formula & space group & system & functional & remark & volume [Å³/atom] \\
\hline
PbSnTe$_2$ & #2 & atomic ordering with P$\bar{1}$ symmetry & PET-OMAD-S (machine-learned potential) & - & 32.2 \\
TaCo & Pm-3m & -1% biaxial strain in the (001) plane & EAM (force field) & not the ground state & 14.2 \\
Hf$_2$RhAu$_3$ & #99 & - & OFR2 & - & 17.4 \\
Ta$_2$Nb$_2$Ni$_5$ & #71 & - & HSE06 & - & 13.7 \\